Computed values

[ZrCl3(H2O)4]+ in aqueous media, pentagonal bipyramidal, singlet by ωB97M-V/SMD//B3LYP-D4 with 12 explicit outer waters => total IAO charge of the explicit outer hydration shell 0.64 e
Cu(C10H12N2O8)(H2O)³⁻ ion in water solution, tetrahedral, singlet, ligand bound by 2 amine N and 1 carboxyl O; ligand, in any protonation state: ethylenediaminetetraacetate by ωB97M-V/SMD//B3LYP-D4 with 12 explicit outer waters => total IAO charge of the explicit outer hydration shell -0.93 e
aqueous [Ti(C3H6NO2)(OH)3(H2O)], octahedral, singlet, ligand bound by 1 amine N and 1 carboxyl O; ligand, in any protonation state: L-alaninate by ωB97M-V/SMD//B3LYP-D4 with 12 explicit outer waters => total IAO charge of the explicit outer hydration shell 0.00 e
aqueous [CdF2(H2O)4] complex, octahedral, singlet by ωB97M-V/SMD//B3LYP-D4 with 12 explicit outer waters => total IAO charge of the explicit outer hydration shell 0.00 e
[Pb(NH3)4(H2O)]²⁺ in aqueous solution, roughly square pyramidal, singlet by ωB97M-V/SMD//B3LYP-D4 with 12 explicit outer waters => total IAO charge of the explicit outer hydration shell 0.17 e
[Mn(NH3)3(H2O)3]²⁺ in aqueous solution, octahedral, sextet by ωB97M-V/SMD//B3LYP-D4 with 12 explicit outer waters => total IAO charge of the explicit outer hydration shell 0.38 e